{"compound": "amorphous In-Ga-Zn-O (In:Ga:Zn = 1:2:1)", "system": "Ga atom (with a share of the trapped electrons; neighbours O at 1.85, 1.88 and 1.89 Å; nearest metal Ga at 2.47 Å; 1.59 Å from the defect) at an O vacancy (charge 0; the missing O was bonded to 1 In and 2 Ga; nearest metals Ga at 1.6 Å, Ga at 1.6 Å, In at 2.9 Å, Ga at 3.1 Å and Zn at 3.1 Å)", "method": "r²SCAN", "remark": "such values missed their lab check; a learned potential made the glass", "gallium-71 quadrupolar coupling C_Q [MHz]": -15.2, "quadrupolar asymmetry parameter η_Q": 0.19}
{"compound": "amorphous In-Ga-Zn oxide (In:Ga:Zn = 1:4:1)", "system": "Ga atom (bonded to 5 O; 2.92 Å from the defect) at interstitial H (charge -1; as a hydroxyl; nearest metals Ga at 2.3 Å, Ga at 2.5 Å, Ga at 2.5 Å, Ga at 2.9 Å and In at 3.3 Å)", "method": "r²SCAN", "remark": "such values missed their lab check; a learned potential made the glass; metals trap two of the electrons, and in HSE06 such forms are almost never as stable as charge +1; includes a lasting rearrangement of the glass", "gallium-71 quadrupolar coupling C_Q [MHz]": -19.9, "quadrupolar asymmetry parameter η_Q": 0.30}
{"compound": "amorphous oxide of Ga and Zn in the atomic ratio 5:1", "system": "Ga atom (with a share of the trapped electrons; neighbours O at 1.88, 1.91 and 1.94 Å; nearest metal Ga at 2.76 Å; 1.49 Å from the defect) at an O vacancy with one H 2.4 Å away (charge -1; as H on metal; the missing O was bonded to 3 Ga; the metals nearest to the vacant site are Ga at 1.5 Å, Ga at 1.7 Å, Ga at 2.1 Å, Ga at 3.1 Å and Zn at 3.4 Å)", "method": "HSE06 on r²SCAN geometries", "remark": "such values missed their lab check; a learned potential made the glass; metals trap two of the electrons", "gallium-71 quadrupolar coupling C_Q [MHz]": -16.6, "quadrupolar asymmetry parameter η_Q": 0.85}
{"compound": "amorphous In-Ga-Zn-O (In:Ga:Zn = 2:1:3)", "system": "Ga atom (bonded to 5 O; 3.68 Å from the defect) at an O vacancy holding two H (charge 0; as two H on metals; the missing O was bonded to 3 In and 1 Zn; nearest metals In at 2.0 Å, In at 2.1 Å, Zn at 2.5 Å, In at 2.6 Å and Zn at 3.2 Å)", "method": "LAK on r²SCAN geometries", "remark": "such values missed their lab check; a learned potential made the glass; the sign means little, as η is near 1", "gallium-71 quadrupolar coupling C_Q [MHz]": 8.8}
{"compound": "amorphous oxide of Ga and Zn in the atomic ratio 2:1", "system": "Ga atom (bonded to 4 O; 3.30 Å from the defect) at interstitial H (charge +1; as a hydroxyl; nearest metals Zn at 2.3 Å, Ga at 2.4 Å, Zn at 2.8 Å, Ga at 3.0 Å and Ga at 3.1 Å)", "method": "HSE06 on r²SCAN geometries", "remark": "such values missed their lab check; a learned potential made the glass; the sign means little, as η is near 1", "gallium-71 quadrupolar coupling C_Q [MHz]": 10.3}
{"compound": "non-crystalline Ga2O3", "system": "Ga atom (bonded to 6 O; 3.80 Å from the defect) at an O vacancy holding one H (charge +1; as H on metal; the missing O was bonded to 3 Ga; nearest metals Ga at 2.0 Å, Ga at 2.0 Å, Ga at 2.2 Å, Ga at 3.1 Å and Ga at 3.3 Å)", "method": "HSE06 on r²SCAN geometries", "remark": "such values missed their lab check; a learned potential made the glass; the sign means little, as η is near 1", "gallium-71 quadrupolar coupling C_Q [MHz]": 7.8}
{"compound": "amorphous In-Ga-Zn oxide (In:Ga:Zn = 4:1:1)", "system": "Ga atom (bonded to 4 O; 3.82 Å from the defect) at an O vacancy (charge 0; the missing O was bonded to 2 In and 1 Ga; nearest metals Ga at 1.6 Å, In at 1.8 Å, In at 2.5 Å, In at 3.3 Å and In at 3.5 Å)", "method": "HSE06 on r²SCAN geometries", "remark": "such values missed their lab check; a learned potential made the glass; the sign means little, as η is near 1", "gallium-71 quadrupolar coupling C_Q [MHz]": 8.2}
{"compound": "amorphous oxide of In and Ga in the atomic ratio 1:5", "system": "Ga atom (bonded to 4 O at 1.81 to 1.87 Å) (the higher in coupling of 2 such), melt-quench model no. 6, without defects", "method": "r²SCAN with semicore states", "remark": "such values missed their lab check; a learned potential made the glass", "gallium-71 quadrupolar coupling C_Q [MHz]": -15.8}
{"compound": "amorphous oxide of Ga and Zn in the atomic ratio 1:1", "system": "Ga atom (bonded to 4 O; 3.67 Å from the defect) at an O vacancy holding two H (charge 0; as two H on metals; the missing O was bonded to 2 Ga and 1 Zn; nearest metals Ga at 1.7 Å, Ga at 2.9 Å, Ga at 3.1 Å, Zn at 3.6 Å and Ga at 3.7 Å)", "method": "LAK on r²SCAN geometries", "remark": "such values missed their lab check; a learned potential made the glass; includes a lasting rearrangement of the glass", "gallium-71 quadrupolar coupling C_Q [MHz]": -8.8}
{"compound": "amorphous oxide of In and Ga in the atomic ratio 1:1", "system": "Ga atom (bonded to 4 O; 2.67 Å from the defect) at interstitial H (charge +1; as a hydroxyl; nearest metals Ga at 2.4 Å, Ga at 2.7 Å, In at 2.8 Å, In at 2.8 Å and In at 2.8 Å)", "method": "r²SCAN", "remark": "such values missed their lab check; a learned potential made the glass", "gallium-71 quadrupolar coupling C_Q [MHz]": 22.0, "quadrupolar asymmetry parameter η_Q": 0.73}
{"compound": "amorphous Ga-Zn oxide (Ga:Zn = 1:2)", "system": "Ga atom (bonded to 4 O; 3.74 Å from the defect) at interstitial H (charge -1; as H on metal; nearest metals Zn at 1.7 Å, Zn at 1.7 Å, Zn at 2.6 Å, Ga at 2.7 Å and Zn at 2.7 Å)", "method": "LAK on r²SCAN geometries", "remark": "such values missed their lab check; a learned potential made the glass; usually not the lowest form at this charge", "gallium-71 quadrupolar coupling C_Q [MHz]": -7.3}
{"compound": "amorphous oxide of In and Ga in the atomic ratio 2:1", "system": "Ga atom (bonded to 4 O at 1.81 to 1.83 Å), melt-quench model no. 3, without defects", "method": "LAK on r²SCAN geometries", "remark": "such values missed their lab check; a learned potential made the glass", "gallium-71 quadrupolar coupling C_Q [MHz]": 17.8}
{"compound": "amorphous In-Ga oxide (In:Ga = 1:2)", "system": "Ga atom (bonded to 4 O; 3.93 Å from the defect) at an O vacancy holding one H (charge -1; as H on metal; the missing O was bonded to 2 In and 2 Ga; nearest metals In at 1.8 Å, Ga at 2.0 Å, In at 2.1 Å, Ga at 2.5 Å and Ga at 3.7 Å)", "method": "LAK on r²SCAN geometries", "remark": "such values missed their lab check; a learned potential made the glass; metals trap two of the electrons, and in HSE06 such forms are almost never as stable as charge +1; the sign means little, as η is near 1", "gallium-71 quadrupolar coupling C_Q [MHz]": 26.2}
{"compound": "amorphous In-Ga-Zn-O (In:Ga:Zn = 1:3:6)", "system": "Ga atom (bonded to 4 O; 3.38 Å from the defect) at interstitial H (charge -1; as H on metal; nearest metals Zn at 1.6 Å, In at 2.2 Å, Zn at 2.6 Å, Ga at 2.7 Å and Ga at 3.1 Å)", "method": "r²SCAN", "remark": "such values missed their lab check; a learned potential made the glass; usually not the lowest form at this charge; includes a lasting rearrangement of the glass; the sign means little, as η is near 1", "gallium-71 quadrupolar coupling C_Q [MHz]": -14.3, "quadrupolar asymmetry parameter η_Q": 0.95}
{"compound": "amorphous In-Ga-Zn-O (In:Ga:Zn = 2:3:1)", "system": "Ga atom (bonded to 5 O; 3.66 Å from the defect) at interstitial H (charge -1; as H on metal; nearest metals Ga at 1.5 Å, Ga at 2.4 Å, Ga at 2.8 Å, Ga at 3.1 Å and Ga at 3.3 Å)", "method": "r²SCAN", "remark": "such values missed their lab check; a learned potential made the glass; usually not the lowest form at this charge; includes a lasting rearrangement of the glass", "gallium-71 quadrupolar coupling C_Q [MHz]": 13.4, "quadrupolar asymmetry parameter η_Q": 0.13}
{"compound": "amorphous In-Ga-Zn-O (In:Ga:Zn = 3:2:1)", "system": "Ga atom (bonded to 4 O; 3.51 Å from the defect) at an O vacancy holding one H (charge +1; as H on metal; the missing O was bonded to 1 In, 2 Ga and 1 Zn; nearest metals Ga at 1.9 Å, In at 2.4 Å, Zn at 2.5 Å, Ga at 2.6 Å and Ga at 3.5 Å)", "method": "HSE06 on r²SCAN geometries", "remark": "such values missed their lab check; a learned potential made the glass", "gallium-71 quadrupolar coupling C_Q [MHz]": 4.3}
{"compound": "InGaZnO4 (amorphous, quench rate = 3 K/ps)", "system": "Ga atom (neighbours O at 1.82, 1.83, 1.88 and 1.96 Å; nearest metal Zn at 2.91 Å; 2.09 Å from the defect) at an O vacancy (charge +2; the missing O was bonded to 2 In and 1 Ga; nearest metals In at 2.0 Å, Ga at 2.1 Å, Ga at 2.5 Å, In at 2.7 Å and Ga at 3.3 Å)", "method": "HSE06 on r²SCAN geometries", "remark": "such values missed their lab check; a learned potential made the glass", "gallium-71 quadrupolar coupling C_Q [MHz]": 33.5, "quadrupolar asymmetry parameter η_Q": 0.74}
{"compound": "amorphous In-Ga-Zn-O (In:Ga:Zn = 2:1:1)", "system": "Ga atom (with a share of the trapped electrons; neighbours O at 1.85, 1.85 and 1.99 Å; nearest metal Ga at 2.41 Å; 1.76 Å from the defect) at an O vacancy with one H 2.2 Å away (charge -1; as H on metal; the missing O was bonded to 1 In and 2 Ga; the metals nearest to the vacant site are Ga at 1.0 Å, Ga at 1.8 Å, In at 2.7 Å, In at 3.0 Å and Zn at 3.4 Å)", "method": "HSE06 on r²SCAN geometries", "remark": "such values missed their lab check; a learned potential made the glass; metals trap two of the electrons, and in HSE06 such forms are almost never as stable as charge +1", "gallium-71 quadrupolar coupling C_Q [MHz]": 26.4, "quadrupolar asymmetry parameter η_Q": 0.30}